{"formula": "zinc-blende SiGe", "sg": "F-43m", "case": "interstitial Cr, an ordered alloy, charge +1, spin 5/2, about Td symmetry, nucleus: Cr with 4 Si at 2.51 Å and 6 Ge at 2.81 to 2.82 Å, part of the defect and with the most spin", "xc": "DFT-HSE06", "remark": "transition-metal guests' couplings missed their lab check; the orbital term is left out, and may be large", "⁵³Cr hyperfine tensor eigenvalue with the smallest absolute value [MHz]": 18.7, "⁵³Cr A-tensor principal component of second-largest magnitude [MHz]": 18.7, "⁵³Cr principal hyperfine coupling constant (largest in magnitude) [MHz]": 18.7, "core-polarization contribution to the ⁵³Cr isotropic hyperfine constant [MHz]": 43.7}